DFT results

compound & space group & case & theory & result \\
\hline
WNbS2Se2 & P3m1, trigonal & substitutional nitrogen impurity at the selenium site (next to 3 Nb), substituted fraction x = 1/8 & DFT-r2SCAN & mean density of states in a window of roughly ±0.4 eV centred on E_F 0.352 states/eV per atom \\
InGaSb2 & Pmn2_1, orthorhombic & (100) slab, thickness t = 6.7 Å & DFT-PBEsol & electron affinity 4.38 eV \\
ZrTi3O8 & Pm, monoclinic & neutral titanium self-interstitial, 24-atom simulation cell & DFT-r2SCAN & cell spin magnetic moment 2 Bohr magnetons \\
B8AsP3Sb4 & I-4m2, tetragonal & - & MACE-MPA-0 (machine-learned potential) & formation energy from the elements 0.15 eV atom⁻¹ \\